crystal; symmetry; case; theory; atomic volume [Å^3/atom]
orthorhombic CoGe; Pnma; -3% isotropic strain within the (010) plane; r2SCAN+rVV10+SOC; 12.7
tetragonal Mg₄SrGe₃; P4/mmm; -; PBEsol; 22.3
trigonal Cd₂CaO₃; P3̄m1; -; MACE-MPA-0 (machine-learned potential); 13.7
monoclinic Y₄SiGe₃O₁₄; Pm; -; PBEsol; 13.3
orthorhombic In₄Cu₂SbAsTe₄; C222; -; PET-MAD-S 1.6 (machine-learned potential); 30.7
tetragonal Ru₃Zr₅; P4/mmm; -1.5% uniaxial deformation along [110]; r2SCAN+SOC; 18.5
orthorhombic B₄PAsSb₂; Pmm2; -; HSE06; 15.1
trigonal SnGeSi₄; P3m1; -; LDA; 22.1
tetragonal MgLa₂O₂; I4/mmm; -; PBEsol; 23.4
tetragonal ordered AgCl₀.₇₅Br₀.₂₅; I4̄2m; +0.75% uniaxial deformation along [001]; PBEsol; 26.3
Sc2GeSe4; R-3m; -; HSE06+D3(BJ); 24.0
Al2PAs; P-4m2; -; PBEsol+D3; 21.4